Computed values

CaAgSb [F-43m] / r2SCAN+D3(BJ) (remark: doubtful: the gap is so narrow that the bands may be inverted) / effective mass of electrons: 0.39 m0
VNi2Si2 [I4/mmm] / TPSS (remark: doubtful: it includes the strain energy of another functional's geometry) / E_f: -0.42 eV/atom
FrRbAg2Te2 [P-3m1] / hybrid DFT (HSE06) / calculated minimum vertical band gap: 1.202 eV
YAgTe2 [C2/m] / vdW-DF-cx / effective mass of electrons: 0.37 m0